compound	case	method	remark	result
Ge dangling bond (backed by two Si and one Ge) with added OH near the interface of SiO2 on relaxed Si0.5Ge0.5(001)	0.5 Å into the Si0.5Ge0.5 from interface 2	DFT-r2SCAN	one site in one model; a metastable level in HSE06; a lower structure may be missing; the passivant doesn't stay bonded at the defect; the defect moves or rebonds away from this site; its rebonding leaves an atom further out short of a bond; its depth differs with its charge; the same calculation in HSE06 missed its lab check	E(-1/-2) − E_V, with E_V of Si0.5Ge0.5 0.58 eV
Ti on a Ni site at the Σ7 (321)[-111] symmetric tilt grain boundary of CsCl-structured NiAl	substituting for Ni 3.5 Å from the boundary plane, one solute atom per 0.92 nm²	DFT-r2SCAN	not checked against measurements	impurity segregation energy with respect to a substitutional lattice site in bulk NiAl (negative if bound) -0.27 eV